First-principles data

According to r²SCAN, La2PoO2 (space group I4/mmm) has a magnetization M of 0.00 μB/atom.

At the r²SCAN level, ThCr2Si2-type SrCo2P2 (remark: the magnetic order is undecided) shows a magnetization M of 0.23 μB/atom.

At the vdW-DF-cx level, tetragonal antiperovskite lithium hydroxide chloride shows a magnetization M of 0.00 μB/atom.

According to rev-vdW-DF2, hexagonal K2NaZn3P3 (potassium sodium zinc phosphide) (space group #189) has a magnetization M of 0.00 μB/atom.

According to r2SCAN+rVV10, rhombohedral copper disulfide (space group #166) has a magnetization M of 0.00 μB/atom.

At the r2SCAN+rVV10 level, LiSbBr4 (space group Pnna) shows a magnetization M of 0.00 μB/atom.

According to GGA-PBE, CaPd2Ga2 (space group I4/mmm) has a magnetization M of 0.00 μB/atom.

According to r2SCAN+rVV10, hexagonal potassium (space group #194) has a magnetization M of 0.00 μB/atom.

According to GGA-PBE, hexagonal YVGe3 (yttrium vanadium germanide) (space group #194) has a magnetization M of 0.00 μB/atom.

According to r²SCAN, Fe3Sn2Ge (space group P6/mmm) has a magnetization M of 1.19 μB/atom.

At the r2SCAN+rVV10 level, Ba2HgCdTe4 (space group P21/m) shows a magnetization M of 0.00 μB/atom.

According to r²SCAN, cubic NpRh3 intermetallic (space group #221) has a magnetization M of 0.00 μB/atom.

According to r2SCAN+rVV10, PdPtSn2Se2 (space group P21) has a magnetization M of 0.00 μB/atom.

According to r2SCAN+rVV10, orthorhombic TaNbN2Cl2 (space group #25) has a magnetization M of 0.00 μB/atom.

At the r2SCAN+rVV10 level, BaBr2 (space group P-6) shows a magnetization M of 0.00 μB/atom.

At the r2SCAN+rVV10 level, trigonal TlPt2Se3 (thallium platinum selenide) (space group #164) shows a magnetization M of 0.00 μB/atom.

According to r²SCAN, KAgCdAs4 (space group I-4m2) has a magnetization M of 0.00 μB/atom.

At the HSE level, tetragonal Li2HgSnTe4 (lithium mercury tin telluride) (space group #82) shows a magnetization M of 0.00 μB/atom.

At the r2SCAN+rVV10 level, orthorhombic Y2NiPo6 (space group #38) shows a magnetization M of 0.00 μB/atom.

According to r²SCAN, hexagonal LiIr2Be intermetallic (space group #187) has a magnetization M of 0.00 μB/atom.

At the rev-vdW-DF2 level, trigonal CdGa2I2Br6 (space group #147) shows a magnetization M of 0.00 μB/atom.

At the r2SCAN+D4 level, trigonal CdIBr (space group #156) shows a magnetization M of 0.00 μB/atom.

At the r²SCAN level, hexagonal Pr2PbN (praseodymium lead nitride) (space group #194) (remark: 4f moments left out) shows a magnetization M of 0.00 μB/atom.

At the r²SCAN level, monoclinic tin dioxide (space group #12) shows a magnetization M of 0.00 μB/atom.